r²SCAN gives a (101) slab of Pt5Fe [P4/mmm] (8.0 Å thick film) a net magnetic moment μ of 0.71 Bohr magnetons per atom.
PBEsol gives Co8FeY2Lu [R3m] a net magnetic moment μ of 0.90 Bohr magnetons per atom.
r²SCAN gives a (100) slab of FeCaPN [P4/nmm] (3.6 Å thick film) a net magnetic moment μ of 0.49 Bohr magnetons per atom.
TASK gives PtSmSi [I4_1md] a net magnetic moment μ of 1.88 Bohr magnetons per atom.
r²SCAN predicts that MoBaF6 [R-3] has a net magnetic moment μ of 0.25 Bohr magnetons per atom.
r²SCAN+D3(BJ) gives a freestanding sheet of NpOI [P4/nmm] (2L) a net magnetic moment μ of 1.33 Bohr magnetons per atom.
HSE12 predicts that a (111) thin film of Pt6Cr2B (ca. 14 Å thick, in the ordered crystal's own setting, outermost Cr sites occupied by Mo) has a net magnetic moment μ of 0.72 Bohr magnetons per atom.
r²SCAN gives CrSmO4 [I4_1/amd] a net magnetic moment μ of 1.00 Bohr magnetons per atom.
r²SCAN-L predicts that CoCuMn2Se4 [P-42m] (remark: doubtful) has a net magnetic moment μ of 0.75 Bohr magnetons per atom.
r²SCAN+D3(BJ) predicts that Mo2V2S4TeSe3 [Pm] has a net magnetic moment μ of 0.15 Bohr magnetons per atom.
PBEsol gives a (010) slab of CuPbF4 [C2/m] (8.6 Å thick film) a net magnetic moment μ of 0.17 Bohr magnetons per atom.
LAK predicts that Ni3Co3ZrSi6 [Cmm2] has a net magnetic moment μ of 0.34 Bohr magnetons per atom.
r²SCAN+rVV10 gives Ni2Cu [C2/c] a net magnetic moment μ of 0.40 Bohr magnetons per atom.
PBEsol predicts that the (11-20) surface of NaGdSe2 [R-3m] (6.2 Å film) has a net magnetic moment μ of 1.75 Bohr magnetons per atom.
HSE06 predicts that the (110) surface of Hf5MnRh4 [P4/mmm] (9.0 Å film) has a net magnetic moment μ of 0.28 Bohr magnetons per atom.
PBEsol predicts that a (0001) thin film of Au2Pt3 (thickness ≈ 12 Å, indexed as {111} in the underlying cubic cell, Ni substituted for the outermost Pt) (remark: doubtful) has a net magnetic moment μ of 0.25 Bohr magnetons per atom.